Calculated properties

r2SCAN+rVV10 gives Ru(0001) precovered with 1/4 ML O in hcp hollow sites (2×2) after adsorption of 11.9 Cl atoms per nm² (1.01 nm² surface cell) (remark: a rebuilt layer, which a real surface needn't reach) a mean Bader charge before modification of surface Ru bonded to 1 Cl of the added atoms of 0.18 e, a q_Ru from Bader analysis, averaged over surface Ru with 1 bonded added Cl, after modification of 0.38 e, an initial average length of the back bonds to oxygen and ruthenium left intact by the modification, for surface ruthenium that binds 1 of the introduced chlorine atoms of 2.611 Å and a bond distance averaged over the intact back bonds from surface Ru carrying 1 added Cl to its O and Ru neighbors, after modification of 2.608 Å.
r2SCAN+rVV10 gives H-covered NiAl(110) at a coverage of 17.3 H atoms/nm², starting from the clean surface (0.92 nm² surface cell) a mean Bader charge before modification of surface Al bonded to 2 H of the added atoms of 1.51 e, a q_Al from Bader analysis, averaged over surface Al with 2 bonded added H, after modification of 2.10 e, an average backbond length to Ni before the modification for surface Al bound to 2 of the added H (intact backbonds only) of 2.508 Å and a mean bond distance from surface Al carrying 2 added H to its back-bonded Ni neighbours, intact bonds, after modification of 2.452 Å.
r2SCAN+rVV10 predicts that Si(100)-(2×1):H (one H on each dimer atom) with 3.4 H per nm² replaced by Cl (1.18 nm² surface cell) has a mean Bader charge before modification of surface Si bonded to 1 Cl of the added atoms of 0.68 e, a q_Si from Bader analysis, averaged over surface Si with 1 bonded added Cl, after modification of 0.67 e, a dbb(Si–Si), mean over intact back bonds, before modification, surface Si bonded to 1 added Cl of 2.373 Å and a mean interatomic distance along intact Si–Si back bonds in the modified surface, for surface Si binding 1 added Cl of 2.375 Å.
r2SCAN+rVV10 predicts that a rearranged form of bare monoclinic HfO2(001), after replacing 5.7 O per nm² by S (1.05 nm² surface cell) (remark: a rebuilt layer, which a real surface needn't reach) has a mean Bader charge before modification of surface Hf bonded to 2 S of the added atoms of 2.65 e, a q_Hf from Bader analysis, averaged over surface Hf with 2 bonded added S, after modification of 2.52 e, an average backbond length to O before the modification for surface Hf bound to 2 of the added S (intact backbonds only) of 2.138 Å and a mean bond distance from surface Hf carrying 2 added S to its back-bonded O neighbours, intact bonds, after modification of 2.137 Å.
r2SCAN+rVV10 predicts that the β-Si3N4(0001) surface with initial F and NH coverages of 6.0 and 6.0 nm⁻², respectively, after uptake of 2.7 HF per nm² (1.50 nm² surface cell) (remark: a rebuilt layer, which a real surface needn't reach) has a mean Bader charge before modification of surface N bonded to 1 H of the added atoms of -2.42 e, a q_N from Bader analysis, averaged over surface N with 1 bonded added H, after modification of -2.07 e, an average backbond length to Si before the modification for surface N bound to 1 of the added H (intact backbonds only) of 1.728 Å and a mean bond distance from surface N carrying 1 added H to its back-bonded Si neighbours, intact bonds, after modification of 1.689 Å.
r2SCAN+rVV10 predicts that initially bare InP(110), after adsorbing 16.3 Cl per nm² (1.47 nm² cell) (remark: a rebuilt layer, which a real surface needn't reach) has a mean Bader charge before modification of surface In bonded to 1 Cl of the added atoms of 0.93 e, a q_In from Bader analysis, averaged over surface In with 1 bonded added Cl, after modification of 1.11 e, an average backbond length to P before the modification for surface In bound to 1 of the added Cl (intact backbonds only) of 2.563 Å and a mean bond distance from surface In carrying 1 added Cl to its back-bonded P neighbours, intact bonds, after modification of 2.521 Å.
r2SCAN+rVV10 gives the initially bare amorphous InGaZnO4 surface after substitution of 2 Cl for each of 7.7 O atoms per nm² (1.16 nm² surface cell) (remark: a rebuilt layer, which a real surface needn't reach; one patch of a glass that a learned potential made) a mean Bader charge before modification of surface Ga bonded to 1 Cl of the added atoms of 1.95 e, a q_Ga from Bader analysis, averaged over surface Ga with 1 bonded added Cl, after modification of 1.86 e, an average backbond length to O before the modification for surface Ga bound to 1 of the added Cl (intact backbonds only) of 1.863 Å and a mean bond distance from surface Ga carrying 1 added Cl to its back-bonded O neighbours, intact bonds, after modification of 1.866 Å.
r2SCAN+rVV10 gives initially bare monoclinic ZrO2(-111), after adsorbing 3.0 HF per nm² (1.33 nm² cell) (remark: a rebuilt layer, which a real surface needn't reach) a mean Bader charge before modification of surface O bonded to 1 H of the added atoms of -1.22 e, a q_O from Bader analysis, averaged over surface O with 1 bonded added H, after modification of -1.28 e, an average backbond length to Zr before the modification for surface O bound to 1 of the added H (intact backbonds only) of 1.979 Å and a mean bond distance from surface O carrying 1 added H to its back-bonded Zr neighbours, intact bonds, after modification of 2.168 Å.
r2SCAN+rVV10 predicts that TiN(111), with a full layer of O in the places of the next N, after adsorbing 12.9 Cl per nm² (0.93 nm² cell) (remark: a rebuilt layer, which a real surface needn't reach) has an average Bader atomic charge before the modification, for lifted surface Ti bonded to 1 of the added Cl of 2.09 e, an average Bader atomic charge after the modification, for lifted surface Ti bonded to 1 of the added Cl of 2.25 e, a ⟨d(Ti–O)⟩ before modification (unbroken back bonds, lifted surface Ti bound to 1 added Cl) of 1.957 Å and an avg. Ti–O backbond length, post-modification (intact bonds only, raised surface Ti with 1 added Cl attached) of 1.919 Å.
r2SCAN+rVV10 predicts that initially bare rutile TiO2(110), after replacing 3.5 O per nm² by 2 Br each (1.15 nm² cell) (remark: sensitive to the slab's thickness) has a mean Bader charge before modification of surface Ti bonded to 1 Br of the added atoms of 2.33 e, a q_Ti from Bader analysis, averaged over surface Ti with 1 bonded added Br, after modification of 2.27 e, an average backbond length to O before the modification for surface Ti bound to 1 of the added Br (intact backbonds only) of 1.961 Å and a mean bond distance from surface Ti carrying 1 added Br to its back-bonded O neighbours, intact bonds, after modification of 1.973 Å.
r2SCAN+rVV10 predicts that initially bare CoSi2(111), ending in a Si-Co-Si trilayer, after adsorbing 0.9 F per nm² (1.10 nm² surface cell) has a mean Bader charge before modification of surface Si bonded to 1 F of the added atoms of 0.41 e, a q_Si from Bader analysis, averaged over surface Si with 1 bonded added F, after modification of 1.18 e, an average backbond length to Co before the modification for surface Si bound to 1 of the added F (intact backbonds only) of 2.264 Å and a mean bond distance from surface Si carrying 1 added F to its back-bonded Co neighbours, intact bonds, after modification of 2.309 Å.
r2SCAN+rVV10 gives F-exchanged hydroxylated wurtzite ZnO(0001) (initially 5.6 bridging OH per nm², 5.5 OH per nm² converted to F) (1.08 nm² surface cell) (remark: the polar slab has an unscreened field) a mean Bader charge before modification of surface Zn bonded to 1 F of the added atoms of 1.29 e, a q_Zn from Bader analysis, averaged over surface Zn with 1 bonded added F, after modification of 1.32 e, an average backbond length to O before the modification for surface Zn bound to 1 of the added F (intact backbonds only) of 1.943 Å and a mean bond distance from surface Zn carrying 1 added F to its back-bonded O neighbours, intact bonds, after modification of 1.936 Å.
r2SCAN+rVV10 gives H-covered AlN(10-10) at a coverage of 2.2 H atoms/nm², starting from the clean surface (0.93 nm² surface cell) a mean Bader charge before modification of surface Al bonded to 1 H of the added atoms of 2.43 e, a q_Al from Bader analysis, averaged over surface Al with 1 bonded added H, after modification of 2.45 e, an average backbond length to N before the modification for surface Al bound to 1 of the added H (intact backbonds only) of 1.810 Å and a mean bond distance from surface Al carrying 1 added H to its back-bonded N neighbours, intact bonds, after modification of 1.908 Å.
r2SCAN+rVV10 predicts that H adsorbed on clean Ni(110), coverage 23.6 nm⁻² (0.68 nm² surface cell) (remark: its electronic state is in doubt) has a mean Bader charge before modification of surface Ni bonded to 2 H of the added atoms of -0.03 e, a q_Ni from Bader analysis, averaged over surface Ni with 2 bonded added H, after modification of 0.11 e, a dbb(Ni–Ni), mean over intact back bonds, before modification, surface Ni bonded to 2 added H of 2.443 Å and a mean interatomic distance along intact Ni–Ni back bonds in the modified surface, for surface Ni binding 2 added H of 2.464 Å.
r2SCAN+rVV10 gives the HF/α-Al2O3(0001) adsorption system (2.9 molecules nm⁻², initially clean surface) (1.37 nm² surface cell) a mean Bader charge before modification of surface Al bonded to 1 F of the added atoms of 2.55 e, a q_Al from Bader analysis, averaged over surface Al with 1 bonded added F, after modification of 2.59 e, an average backbond length to O before the modification for surface Al bound to 1 of the added F (intact backbonds only) of 1.687 Å and a mean bond distance from surface Al carrying 1 added F to its back-bonded O neighbours, intact bonds, after modification of 1.775 Å.
r2SCAN+rVV10 gives a rearranged amorphous SiO2 surface with free OH at an adsorbed HCl coverage of 4.1 nm⁻² (1.45 nm² surface cell) (remark: a rebuilt layer, which a real surface needn't reach; one patch of a glass that a learned potential made) a mean Bader charge before modification of surface O bonded to 1 H of the added atoms of -1.67 e, a q_O from Bader analysis, averaged over surface O with 1 bonded added H, after modification of -1.41 e, an average backbond length to Si before the modification for surface O bound to 1 of the added H (intact backbonds only) of 1.630 Å and a mean bond distance from surface O carrying 1 added H to its back-bonded Si neighbours, intact bonds, after modification of 1.617 Å.
r2SCAN+rVV10 gives F adsorbed on clean Ir(111), coverage 5.2 nm⁻² (0.76 nm² surface cell) a mean Bader charge before modification of surface Ir bonded to 1 F of the added atoms of -0.07 e, a q_Ir from Bader analysis, averaged over surface Ir with 1 bonded added F, after modification of 0.38 e, a dbb(Ir–Ir), mean over intact back bonds, before modification, surface Ir bonded to 1 added F of 2.699 Å and a mean interatomic distance along intact Ir–Ir back bonds in the modified surface, for surface Ir binding 1 added F of 2.717 Å.
r2SCAN+rVV10 predicts that initially bare Si0.5Ge0.5(100), with buckled dimers (p(2×2)), after adsorbing 8.2 F per nm² (1.23 nm² surface cell) (remark: a rebuilt layer, which a real surface needn't reach; one random arrangement of the alloy) has a mean Bader charge before modification of surface Si bonded to 2 F of the added atoms of 0.10 e, an initial average length of the back bonds to germanium and silicon left intact by the modification, for surface silicon that binds 2 of the introduced fluorine atoms of 2.384 Å and a bond distance averaged over the intact back bonds from surface Si carrying 2 added F to its Ge and Si neighbors, after modification of 2.394 Å.
r2SCAN+rVV10 gives GaN(0001), with OH on three in four of the top Ga atoms and H2O on the rest, after adsorbing 7.6 HCl per nm² (1.05 nm² cell) (remark: a rebuilt layer, which a real surface needn't reach; the polar slab has an unscreened field; the starting surface has a lower form) a mean Bader charge before modification of surface N bonded to 1 H of the added atoms of -1.66 e, a q_N from Bader analysis, averaged over surface N with 1 bonded added H, after modification of -1.47 e, an average backbond length to Ga before the modification for surface N bound to 1 of the added H (intact backbonds only) of 1.938 Å and a mean bond distance from surface N carrying 1 added H to its back-bonded Ga neighbours, intact bonds, after modification of 1.952 Å.
r2SCAN+rVV10 predicts that a rearranged form of bare β-Ga2O3(010), after adsorbing 7.3 HBr per nm² (1.37 nm² cell) (remark: a rebuilt layer, which a real surface needn't reach) has a mean Bader charge before modification of surface Ga bonded to 1 Br of the added atoms of 1.93 e, a q_Ga from Bader analysis, averaged over surface Ga with 1 bonded added Br, after modification of 1.84 e, an average backbond length to O before the modification for surface Ga bound to 1 of the added Br (intact backbonds only) of 1.989 Å and a mean bond distance from surface Ga carrying 1 added Br to its back-bonded O neighbours, intact bonds, after modification of 1.925 Å.
r2SCAN+rVV10 gives I adsorbed on clean Al(110), coverage 6.7 nm⁻² (0.90 nm² surface cell) a mean Bader charge before modification of surface Al bonded to 1 I of the added atoms of -0.07 e, a q_Al from Bader analysis, averaged over surface Al with 1 bonded added I, after modification of 0.43 e, a dbb(Al–Al), mean over intact back bonds, before modification, surface Al bonded to 1 added I of 2.789 Å and a mean interatomic distance along intact Al–Al back bonds in the modified surface, for surface Al binding 1 added I of 2.796 Å.
r2SCAN+rVV10 predicts that H-covered RuAl(110) at a coverage of 16.0 H atoms/nm², starting from the clean surface (1.00 nm² surface cell) (remark: r2SCAN+rVV10's magnetism here may be an artefact) has a mean Bader charge before modification of surface Al bonded to 1 H of the added atoms of 1.72 e, a q_Al from Bader analysis, averaged over surface Al with 1 bonded added H, after modification of 2.17 e, an average backbond length to Ru before the modification for surface Al bound to 1 of the added H (intact backbonds only) of 2.574 Å and a mean bond distance from surface Al carrying 1 added H to its back-bonded Ru neighbours, intact bonds, after modification of 2.565 Å.
r2SCAN+rVV10 predicts that bixbyite-type In2O3(111) prehydroxylated with 3.4 OH/nm² in bridge sites, after uptake of 3.4 HF/nm² (1.78 nm² surface cell) (remark: a rebuilt layer, which a real surface needn't reach) has a mean Bader charge before modification of surface In bonded to 1 F of the added atoms of 1.93 e, a q_In from Bader analysis, averaged over surface In with 1 bonded added F, after modification of 1.99 e, an average backbond length to O before the modification for surface In bound to 1 of the added F (intact backbonds only) of 2.178 Å and a mean bond distance from surface In carrying 1 added F to its back-bonded O neighbours, intact bonds, after modification of 2.205 Å.
r2SCAN+rVV10 predicts that Cl adsorbed on clean Ag(111), coverage 6.9 nm⁻² (0.86 nm² surface cell) has a mean Bader charge before modification of surface Ag bonded to 1 Cl of the added atoms of -0.02 e, a q_Ag from Bader analysis, averaged over surface Ag with 1 bonded added Cl, after modification of 0.20 e, a dbb(Ag–Ag), mean over intact back bonds, before modification, surface Ag bonded to 1 added Cl of 2.881 Å and a mean interatomic distance along intact Ag–Ag back bonds in the modified surface, for surface Ag binding 1 added Cl of 2.861 Å.
r2SCAN+rVV10 predicts that O-adsorbed monolayer MoS2 at a coverage of 5.7 O nm⁻² (1.40 nm² surface cell) (remark: a rebuilt layer, which a real surface needn't reach) has an average Bader atomic charge before the modification, for lifted surface Mo bonded to 5 of the added O of 1.33 e and an average Bader atomic charge after the modification, for lifted surface Mo bonded to 5 of the added O of 2.65 e.
r2SCAN+rVV10 predicts that hydroxylated hexagonal La2O3(0001) (rearranged, surface OH) with 6.7 HCl/nm² adsorbed (1.20 nm² surface cell) (remark: a rebuilt layer, which a real surface needn't reach) has a mean Bader charge before modification of surface La bonded to 1 Cl of the added atoms of 2.13 e, a q_La from Bader analysis, averaged over surface La with 1 bonded added Cl, after modification of 2.12 e, an average backbond length to O before the modification for surface La bound to 1 of the added Cl (intact backbonds only) of 2.497 Å and a mean bond distance from surface La carrying 1 added Cl to its back-bonded O neighbours, intact bonds, after modification of 2.456 Å.
r2SCAN+rVV10 gives HBr-adsorbed MgO(100) (surface density 8.5 HBr nm⁻², no preadsorbed species) (1.41 nm² surface cell) (remark: a rebuilt layer, which a real surface needn't reach) a mean Bader charge before modification of surface O bonded to 1 H of the added atoms of -1.74 e, a q_O from Bader analysis, averaged over surface O with 1 bonded added H, after modification of -1.49 e, an average backbond length to Mg before the modification for surface O bound to 1 of the added H (intact backbonds only) of 2.104 Å and a mean bond distance from surface O carrying 1 added H to its back-bonded Mg neighbours, intact bonds, after modification of 2.108 Å.
r2SCAN+rVV10 predicts that initially bare rutile SnO2(110), after adsorbing 2.3 HCl per nm² (1.29 nm² cell) (remark: sensitive to the slab's thickness) has a mean Bader charge before modification of surface Sn bonded to 1 Cl of the added atoms of 2.53 e, a q_Sn from Bader analysis, averaged over surface Sn with 1 bonded added Cl, after modification of 2.52 e, an average backbond length to O before the modification for surface Sn bound to 1 of the added Cl (intact backbonds only) of 2.035 Å and a mean bond distance from surface Sn carrying 1 added Cl to its back-bonded O neighbours, intact bonds, after modification of 2.091 Å.